At the PBE+D3(BJ) level, trigonal ordered In0.5Ga0.5Se in P-3m1 shows a c13 of 10.95 GPa, a c33 of 36.20 GPa, a c44 of 8.94 GPa and a Poisson's ratio (Hill) of 0.261.

According to DFT-PBEsol, rhombohedral ordered Sc0.5In0.5N in R-3m has a c13 of 102.3 GPa, a c33 of 358.8 GPa and a c44 of 86.02 GPa.